{"formula": "pseudomorphic Co/Re(0001)", "case": "2 ML film", "xc": "r2SCAN+rVV10", "E_vac − E_F [eV]": 4.22, "minimum first-layer–substrate Re distance [Å]": 2.60, "Bader charge per atom in the first layer [e]": 0.02, "unsigned Hirshfeld spin moment per atom in the outermost layer [μB]": 2.00, "ε_d − E_F (top layer) [eV]": -1.87}
{"formula": "Si(001)-(2×1):H at an in-plane strain of −1.5%", "case": "reaction H* + H* → H2(g) (recombinative desorption; both atoms leave one Si atom) with both atoms from the first of two neighbouring top atoms that aren't dimerised (SiH-H and SiH-H), surface cell area 2.29 nm²", "xc": "ωB97M-V//r2SCAN+rVV10", "remark": "r2SCAN+rVV10 missed its lab check on barriers; a higher saddle may lie on the way", "energy barrier [eV]": 2.14, "reverse activation energy from the adsorbed products [eV]": 0.36}